DFT results

PBE+D3(BJ) predicts that substitutional S on the As site (site 4 of 5) in monoclinic Al$_2$B$_3$As$_5$ [No. 8] (sublattice concentration 1/15) (remark: doubtful: it includes the strain energy of another functional's geometry) has a substitution energy of 0.86 eV. LAK predicts that substitutional Ga on the Ge site in rhombohedral CdGeO$_3$ [No. 167] (sublattice concentration 1/8) (remark: doubtful: it includes the strain energy of another functional's geometry) has a substitution energy of 0.85 eV. LDA gives substitutional Sn on the Ga site (site 1 of 3) in triclinic In$_2$Ga$_3$AsN$_4$ [No. 1] (sublattice concentration 1/9) (remark: doubtful: it includes the strain energy of another functional's geometry) a substitution energy of 1.72 eV. GGA-PBEsol gives substitutional O on the N site in tetragonal TaMoN [No. 129] (sublattice concentration 1/8) (remark: doubtful: it includes the strain energy of another functional's geometry) a substitution energy of -0.36 eV. PET-OMat-S (machine-learned potential) gives substitutional W on the Cr site in trigonal Ti$_2$CrN$_3$ [No. 164] (sublattice concentration 1/4) a substitution energy of 0.87 eV. GGA-PBEsol gives substitutional B on the Ge site in triclinic ScGaGeSiO$_7$ [No. 1] (sublattice concentration 1/4) a substitution energy of 0.49 eV. GGA-PBEsol predicts that substitutional O on the C site (site 2 of 2) in rhombohedral Hf$_4$C$_3$N [No. 166] (sublattice concentration 1/12) has a substitution energy of -3.83 eV. GGA-PBE predicts that substitutional Ta on the Sr site in trigonal SrGa$_2$H$_2$ [No. 164] (sublattice concentration 1/8) (remark: doubtful) has a substitution energy of 4.66 eV. GGA-PBE predicts that substitutional F on the O site in tetragonal InLiO [No. 123] (sublattice concentration 1/8) has a substitution energy of -2.05 eV. PBE+D3(BJ) gives substitutional I on the Te site in orthorhombic W$_3$MoSe$_6$Te$_2$ [No. 25] (sublattice concentration 1/4) a substitution energy of 0.72 eV. MACE-MPA-0 (machine-learned potential) gives substitutional As on the Se site (4-fold site) in monoclinic ZrSe$_2$ [No. 14] (sublattice concentration 1/16) a substitution energy of 1.32 eV. GGA-PBEsol predicts that substitutional Pb on the Al site in tetragonal TiCuAl$_4$ [No. 139] (sublattice concentration 1/16) has a substitution energy of -0.16 eV. r²SCAN gives substitutional Cu on the Co site (site 1 of 2) in alpha-Co$_2$Si (sublattice concentration 1/16) a substitution energy of 0.48 eV. GGA-PBEsol predicts that Bi substituting for Sb (site 1 of 2) in Ge2Sb2Te5 [Cm] (1 in 8) (remark: doubtful: it includes the strain energy of another functional's geometry) has a substitution energy of -0.15 eV. SevenNet-0 (machine-learned potential) gives substitutional Au on the Pd site in tetragonal PdPb$_2$ [No. 140] (sublattice concentration 1/8) a substitution energy of 0.41 eV. LDA predicts that substitutional Ga on the Zn site (site 3 of 4) in trigonal MgZn$_2$O$_3$ [No. 156] (sublattice concentration 1/12) (remark: doubtful: it includes the strain energy of another functional's geometry) has a substitution energy of 0.10 eV.